Computed values

Within r2SCAN, Pt7Ag4 [C2/m] is found to have a mean Bader basin volume (Pt) of 16.5 Å³ and a mean Bader basin volume (Ag) of 14.8 Å³. Within r2SCAN+U, triclinic LiMnO(AsO4) [P-1, triclinic] is found to have a mean Bader basin volume (Li) of 3.3 Å³, a mean Bader basin volume (Mn) of 6.6 Å³, a mean Bader basin volume (As) of 7.3 Å³ and a mean Bader basin volume (O) of 13.1 Å³. Within r2SCAN, tetragonal Nb4VW5 [P4/mmm, tetragonal] is found to have a mean Bader basin volume (Nb) of 14.2 Å³, a mean Bader basin volume (V) of 10.7 Å³ and a mean Bader basin volume (W) of 19.2 Å³. rhombohedral ordered PbZr0.5Ti0.5O3 [R3, rhombohedral] was studied in r2SCAN, where its mean Bader basin volume (Pb) equals 20.3 Å³, its mean Bader basin volume (Zr) equals 10.0 Å³, its mean Bader basin volume (Ti) equals 7.1 Å³ and its mean Bader basin volume (O) equals 13.1 Å³. Within r2SCAN+rVV10, monoclinic Eu(NH3)2Br2 [C2/m, monoclinic] is found to have a mean Bader basin volume (Eu) of 21.1 Å³, a mean Bader basin volume (N) of 19.9 Å³, a mean Bader basin volume (H) of 4.3 Å³ and a mean Bader basin volume (Br) of 44.4 Å³. Within r2SCAN+rVV10, monoclinic La6Ge2NS [P21/c, monoclinic] is found to have a mean Bader basin volume (La) of 27.1 Å³, a mean Bader basin volume (Ge) of 36.0 Å³, a mean Bader basin volume (N) of 16.0 Å³ and a mean Bader basin volume (S) of 26.7 Å³. Within r2SCAN, tetragonal ScMn2Pd5 [I4/mmm, tetragonal] is found to have a mean Bader basin volume (Sc) of 10.1 Å³, a mean Bader basin volume (Mn) of 11.2 Å³ and a mean Bader basin volume (Pd) of 17.9 Å³. orthorhombic La2AgGaS5 [Cmc21, orthorhombic] was studied in r2SCAN, where its mean Bader basin volume (Ag) equals 18.6 Å³, its mean Bader basin volume (La) equals 20.7 Å³, its mean Bader basin volume (Ga) equals 12.1 Å³ and its mean Bader basin volume (S) equals 25.6 Å³.